{"formula": "SiO2(101) (α-cristobalite, single SiOH: 4.9 nm⁻²)", "case": "C atom (in C2F3O2; bonded to 2 O and C) of the adsorbed product of the step OH* + CF3COOH → O2CCF3* + H2O, θ = 0.61 nm⁻²", "xc": "r2SCAN ΔSCF on r2SCAN+rVV10 geometries", "remark": "not checked against measurements; the product may have lower forms; less sure, as electrons probably drifted into a level that the hole pulls down", "chemical shift ΔEb of the carbon 1s binding energy relative to carbon bonded to 2 oxygen atoms and to carbon in CF3COOH vapour [eV]": -0.80, "C 1s final-state shift vs. C with 2 O and one C as nearest neighbors in CF3COOH vapor [eV]": -1.14}
{"formula": "Ru(0001), with a quarter layer of O in hcp hollows (2×2)", "case": "C atom (bonded to H and 2 C) of intact adsorbed acetylacetone (enol), coverage 0.99 per nm²", "xc": "PBEsol ΔSCF on r2SCAN+rVV10 geometries", "remark": "not checked against measurements", "core-level C 1s binding-energy shift (relative to C bonded to H and 2 C in gaseous Hacac, after adding the adsorbate-free surface's work function) [eV]": -0.61}